Within rVV10, an atomically thin sheet of rhombohedral Sn2HfSiO6 [#146] (4L) is found to have a calculated smallest direct gap of 2.793 eV.

Within DD-r2SCANH, a neutral Cd-on-Te antisite defect (Cd_Te) (site 2 of 5) in trigonal Mg2Cd4SeTe5 [#156] (48-atom supercell) is found to have a calculated widest gap near the Fermi level of 0.962 eV.

A Mn substitutional on vanadium (Mn_V) (site 1 of 3) in trigonal Ti5V3Al2N6 [#156] (11.1% Mn doping) was studied in TASK (remark: doubtful), where its spin polarisation near the Fermi level equals 9.48 %, its net spin moment of the cell equals 6.162 μB and its largest spin moment on one atom equals 4.103 μB.

the (10-10) rhombohedral Sc4Au3Sn surface [#166] (6.9 Å thick layer) was studied in r2SCAN, where its mean distance to the nearest neighbour equals 2.799 Å, its distance between the film's outermost nuclei equals 5.415 Å and its shortest distance between two atoms equals 2.721 Å.

Within LDA, a Ni substitutional on Pt (Ni_Pt) in cubic Ra2ScPtO6 [#225] (site fraction 1/4) is found to have a density of states within about 0.4 eV of the Fermi level of 0.621 states/eV per atom, a net spin moment of the cell of 0.005 μB and a largest spin moment on one atom of 0.001 μB.

Within r2SCAN-L, the (10-11) rhombohedral PtNi2Ge4 surface [#166] (9.8 Å thick layer) is found to have a work function of 4.68 eV.

Within PBEsol, Sc3Ir2Ga3 [P31m] is found to have a density of states within about 0.4 eV of the Fermi level of 0.608 states/eV per atom.

Within LDA, the (010) surface of Cd4SSe3 [C2/m] (3.9 Å film) is found to have an ionization potential of 5.50 eV.

Within HSE06, the (100) orthorhombic Cd2HgS2Se surface [#36] (18.9 Å thick layer) is found to have a calculated band gap of 1.73 eV.

Within HSE12s, the (10-10) hexagonal Sc3Ru3BP2 surface [#189] (22.6 Å thick layer) is found to have a work function of 3.57 eV.

A thin (0001)-oriented layer of Li (slab thickness of about 15 Å) was studied in r2SCAN+SOC, where its density of states within about 0.2 eV of the Fermi level equals 0.482 states/eV per atom.

Within PBEsol, the (11-20) trigonal Ti3VC2P2 surface [#156] (6.2 Å thick layer) is found to have a density of states within about 0.2 eV of the Fermi level of 0.524 states/eV per atom.

cubic Ir7Zn [#225] was studied in LDA (remark: doubtful), where its density of states within about 0.4 eV of the Fermi level equals 0.826 states/eV per atom.

rhombohedral ordered In0.25Al0.75P0.25As0.75 [#160] was studied in PBEsol, where its calculated widest gap near the Fermi level equals 1.336 eV and its calculated gap between filled and empty levels equals 1.336 eV.

A Co substitutional on Li (Co_Li) in trigonal LiIO3 [#143] (site fraction 1/6) was studied in PBEsol, where its substitution energy equals 4.06 eV.

Within LDA, a Cr substitutional on Cu (Cr_Cu) (site 1 of 2) in orthorhombic Cu3PS4 [#31] (8.33% Cr doping) is found to have a net spin moment of the cell of 5 μB and a largest spin moment on one atom of 4.388 μB.

the (11-20) rhombohedral Cu4Al3 surface [#160] (5.4 Å thick layer) was studied in HSE06 (remark: doubtful: it includes the strain energy of another functional's geometry), where its surface energy equals 1.20 J/m².

A C substitutional on O (C_O) (4-fold site) in tetragonal Zr3GeO8 [#121] (site fraction 1/16) was studied in HSE06, where its lattice constant a equals 5.038 Å, its lattice constant c equals 10.48 Å, its mean distance from the doped site to its nearest neighbour equals 1.865 Å and its change in volume per atom equals 1.733 %.

An O substitutional on C (O_C) in cubic Ta3Al2C [#213] (site fraction 1/4) was studied in SCAN (remark: doubtful: it includes the strain energy of another functional's geometry), where its substitution energy equals -2.18 eV.

monoclinic ordered In0.125Ga0.5Al0.375Sb [#8] was studied in HSE06, where its calculated widest gap near the Fermi level equals 0.748 eV and its calculated gap between filled and empty levels equals 0.748 eV.

The (101) surface of bct Sn [I4/mmm] (12.8 Å film) was studied in HSE06, where its density of states within about 0.2 eV of the Fermi level equals 0.482 states/eV per atom.

A (110) film of AuAg4 (about 9 Å thick ({210} on the underlying cubic axes), with Pd for the outermost Ag) was studied in PBEsol, where its work function equals 4.59 eV.

Within HSE06, a neutral Zn-on-Se antisite (site 1 of 3) in Cd2Zn4S3Se3 [P3m1] (48-atom cell) is found to have a calculated gap between filled and empty levels of 0.118 eV.

Within r2SCAN, the (100) surface of UCu2Si2 [I4/mmm] (7.8 Å film) (remark: doubtful: the result may have an error that comes from the set-up or the analysis) is found to have a largest spin moment on one atom of 2.691 μB.